{"compound": "am-InGaZnO4", "system": "O atom (bonded to 2 In, 1 Ga and 1 Zn; 2.88 Å from the defect) at an O vacancy (charge 0; the missing O was bonded to 3 In and 1 Ga; nearest metals Ga at 1.8 Å, In at 2.0 Å, In at 2.3 Å, In at 2.6 Å and Ga at 3.6 Å)", "method": "HSE06 on r2SCAN geometries", "remark": "such values missed their lab check; a learned potential made the glass; it may ionize in a larger cell", "electric quadrupole coupling constant C_Q of the O-17 nucleus [MHz]": 4.48}